We ran optB88-vdW on the (100) face of tetragonal HfZr2Ga2 (P4/mbm, tetragonal) (10.8 Å thick film) and found that its work function φ is 3.9 eV.

When a neutral Si-on-C antisite (site 2 of 7) in GeSi7C7Sn (Cm) (48-atom cell, from the pure elements) is calculated with DFT (PBEsol), the E_f is 2.6 eV.

We ran DFT (PBEsol) on orthorhombic Rb8Na4BiAs3 (Imm2, orthorhombic) and found that its average distance between As and its 3 nearest neighbours is 3.144 Å.

We ran HSE12 on the (010) face of monoclinic ordered In0.2Ga0.6Al0.2P (Cm, monoclinic) (5.9 Å thick film) (remark: doubtful: it includes the strain energy of another functional's geometry) and found that its surface formation energy is 0.9 J/m^2.